compound; space group; case; functional; remark; result
zinc-blende boron arsenide; -; Cu substituting for B; DFT-HSE06; this method missed its lab check on levels; emission width at 300 K (electron capture at charge -1) 0.27 eV
amorphous InGaZnO4 (a-InGaZnO4); -; "Zn atom (neighbours O at 1.88, 1.99 and 2.02 Å; nearest metal Ga at 2.84 Å; 1.96 Å from the defect) at an O vacancy (charge +1; the missing O was bonded to 1 Ga and 3 Zn; nearest metals Ga at 1.6 Å, Zn at 2.0 Å, Zn at 2.7 Å, Zn at 2.8 Å and Ga at 3.6 Å)"; HSE06 on r2SCAN geometries; "not checked against measurements; a learned potential made the glass; the isotropic part lacks core polarization; this form is never the stable one in HSE06"; "isotropic ⁶⁷Zn hyperfine coupling 46.4 MHz; principal ⁶⁷Zn hyperfine value (smallest in size) 37.1 MHz; principal ⁶⁷Zn hyperfine value (middle in size) 40.9 MHz; principal ⁶⁷Zn hyperfine value (largest in size) 61.1 MHz"
first transition state in the wet etching of SnO2 by F⁻(aq), modeled as Sn-O bond breaking in the Sn(OH)3-OSn(OH)3 cluster; -; "3 further explicit waters, etchant at 1 mol/L, a path on which the metal first binds the new group; at this point: Sn-F forms and 2 H transfers"; ωB97M-V/SMD//B3LYP-D4; -; "Sn-O Wiberg bond order (bond to the leaving group) 0.39; intrinsic atomic orbital charge on the central Sn 1.95 e; intrinsic atomic orbital charge on the leaving O -0.84 e; Sn-F Wiberg bond order (forming bond) 0.06"
P in place of one Cu atom 3.7 Å below the Cu(110) surface; -; -; rev-vdW-DF2; this method missed its lab check on pure metals; substitution energy (P taken from gaseous PH3 minus 3/2 H2, Cu returned to solid Cu) -0.12 eV
rutile germanium(IV) oxide; #136; O vacancy (V_{O}), most favourable atomic arrangement for each defect charge; DFT-HSE06; not checked against measurements; "transition level above the valence band top at a hydrostatic volume change of -1.5% (+2/0) 2.619 eV; transition level above the valence band top at a hydrostatic volume change of +1.5% (+2/0) 2.652 eV; transition level above the valence band top at -2% biaxial strain in the (001) plane (+2/0) 2.706 eV; transition level above the valence band top at +2% biaxial strain in the (001) plane (+2/0) 2.582 eV; transition level above the valence band top at -1% strain under uniaxial stress along [100] (+2/0) 2.653 eV; transition level above the valence band top at +1% strain under uniaxial stress along [100] (+2/0) 2.632 eV"
hafnon (hafnium(IV) silicate); -; O vacancy neighboring a Si vacancy (V_{O}–V_{Si}), charge -3, spin 1/2, about Cs symmetry, nucleus: Si with 4 O at 1.63 Å, 2.93 Å from the atom with the most spin; DD-PBE0 on HSE06 geometries; -; net spin on the atom (in its Voronoi cell) 0.009 electrons
ordered Hf0.5Zr0.5O2; #7; Co incorporated on the Hf sublattice (Co_{Hf}), total magnetization (μB): 3 for q = -2, 2 for q = -3; DFT-HSE06; such energies were too low in their lab check; vertical photoionization energy (electron release from charge -3) 1.52 eV
zinc-blende AlAs; F-43m; Ge on Al's site, charge +1, no free-carrier scattering, 1e20 defects/cm³; r2SCAN + T-matrix and Boltzmann transport; this method missed its lab check on dopants that give free carriers; lattice thermal conductivity at 300 K (with only the defect's mass change) 60.9 W/(m K)
clean m-ZrO2(-111); -; "C atom (bonded to 3 H and C; one of 2 alike) of intact adsorbed iPrOH, surface coverage 0.75 nm⁻²"; r2SCAN ΔSCF on r2SCAN+rVV10 geometries; not checked against measurements; "core-level C 1s binding-energy shift (relative to C bonded to 3 H and C in gaseous iPrOH) -0.29 eV; initial-state part of the C 1s shift (relative to C bonded to 3 H and C in gaseous iPrOH) 0.77 eV; final-state (screening) part of the C 1s shift (relative to C bonded to 3 H and C in gaseous iPrOH) -1.06 eV"
gaseous MnO3⁺; -; triplet, rearranged, cation of: manganese trioxide; ωB97X-D3(BJ); -; "Hirshfeld charge on the Mn atom 0.91 e; least positive Hirshfeld charge on one O atom -0.14 e; most positive Hirshfeld charge on one O atom 0.12 e; Hirshfeld spin population on the Mn atom 3.45; lowest Hirshfeld spin population on one O atom -0.71; highest Hirshfeld spin population on one O atom -0.02"
bond scission of adsorbed Mo(PF3)6 that gives Mo(PF3)5* and PF3* on the Si-terminated (110) surface of Mo3Si; -; -; harmonic transition-state theory on r2SCAN+rVV10//rev-vdW-DF2; "the same calculation in rev-vdW-DF2 missed its lab check on barriers; a ligand is bound by another atom than usual"; log10 of the backward rate constant in s⁻¹ (300 °C, per site at unit coverages) -8.5
hydroxylated monoclinic HfO2(-111), with 2.3 terminal OH and 2.3 bridging OH per nm²; -; "surface O atom (bonded to Hf, and to Ti of the adsorbate; accepting an H bond from O; 0.1 Å above the adsorbate-free surface's top heavy atom) beside the adsorbed product of the step O-H* + TiCl4 → O-TiCl3* + HCl, coverage 0.76 per nm²"; HSE06 ΔSCF on r2SCAN+rVV10 geometries; "its lab check passed, but had no case like this; the product may have lower forms"; "core-level O 1s binding energy (from the vacuum level of the adsorbate-free surface, calibrated to one measured line) 535.48 eV; core-level O 1s binding-energy shift (relative to the substrate's own line) 0.28 eV"
Ge(100)-(2×1), with one OH and one H on each dimer, and every OH on the same side of the row; -; "Si atom (in C3H9Si; bonded to 3 C, and to O of the surface) of reacted SiMe3Cl (split into C3H9Si (on O) and Cl (with no bond to the surface)), coverage 0.78 per nm²"; r2SCAN ΔSCF on r2SCAN+rVV10 geometries; "not checked against measurements; other products may be lower"; "core-level Si 2p3/2 binding-energy shift (relative to Si bonded to 3 C and Cl in gaseous SiMe3Cl) -1.03 eV; initial-state part of the Si 2p3/2 shift (relative to Si bonded to 3 C and Cl in gaseous SiMe3Cl) 0.25 eV; final-state (screening) part of the Si 2p3/2 shift (relative to Si bonded to 3 C and Cl in gaseous SiMe3Cl) -1.28 eV"
gas-phase dissociation Nb(OEt)4 → Nb(OEt)3 + OEt; -; -; r2SCAN-D4//ωB97X-D3(BJ); "not checked against measurements; a structure keeps a stray imaginary mode"; bond dissociation energy at 0 K 3.94 eV
gallium monoarsenide; #216; Sb on Ga's site at the antiphase boundary on (110), after in-plane rigid-body translation from the ideal structure, charge state 0, relative to the same site in the bulk; HSE06 on r2SCAN geometries (VASP); "not checked against measurements; the reference site may not be converged"; "site energy (0.9 Å from the fault's middle, beside 1 Ga and 3 As) -0.588 eV; site energy (3.0 Å from the fault's middle, beside 4 As) -0.298 eV"
CO adsorbed on the Al/Co-terminated CoAl(110) surface; -; -; r2SCAN+rVV10//rev-vdW-DF2; "the same calculation in rev-vdW-DF2 missed its lab check on binding energies; the slab's lower magnetic state isn't used"; "harmonic free energy of adsorption at 10 Pa (200 °C) -1.36 eV; harmonic free energy of adsorption at 10 Pa (300 °C) -1.13 eV; harmonic free energy of adsorption at 10 Pa (400 °C) -0.90 eV"